{"compound": "the reaction IrCl(CO)* → IrCl* + CO* on Si-terminated IrSi(011) (axes b < a < c) precovered with 2.5 Cl per nm²", "system": "1.57 nm² cell", "method": "rev-vdW-DF2", "remark": "this method missed its lab check on clean surfaces' barriers", "reverse activation barrier from the separately adsorbed products [eV]": 0.63, "transition-state energy relative to that on the clean surface, both referenced to the gas phase [eV]": 0.09}
{"compound": "Si3H8* + Cl* → SiH3SiH2SiH2* + HCl* on NbSi2(10-12) (Si termination, precovered with 9.1 Cl per nm²)", "system": "supercell area of 1.53 nm²", "method": "optB88-vdW//rev-vdW-DF2", "remark": "the same calculation in rev-vdW-DF2 missed its lab check on clean surfaces' barriers; the surface itself rearranges; the layer rearranges into a lower form than its reference; the layer rearranges into a higher form than its reference, and a lower one may exist; the layer has a lower arrangement that the search missed; the barrier may be too high, as the path starts above the reactants' lowest state; the search may have missed a lower arrangement of the layer; may include a further rebuilding of the surface", "reverse activation barrier from the separately adsorbed products [eV]": 2.01}
{"compound": "CH3CHCH2* → CH2CHCH2* + H* on Ir(211) precovered with 7.3 CO/nm²", "system": "supercell area of 1.09 nm²", "method": "r2SCAN+rVV10//rev-vdW-DF2", "remark": "the same calculation in rev-vdW-DF2 missed its lab check on clean surfaces' barriers; the layer rearranges into a higher form than its reference, and a lower one may exist; the layer rearranges into a lower form than its reference; the layer has a lower arrangement that the search missed; the barrier may be too high, as the path starts above the reactants' lowest state", "reverse activation barrier from the separately adsorbed products [eV]": 0.75}
{"compound": "BH3* + F* → BH2* + HF* on Rh(111) (11.9 F/nm² precoverage)", "system": "supercell area of 1.01 nm²", "method": "RPBE//rev-vdW-DF2", "remark": "an adsorbed state may be short-lived; only an estimate, as no saddle converged", "reverse activation barrier from the separately adsorbed products [eV]": 2.81}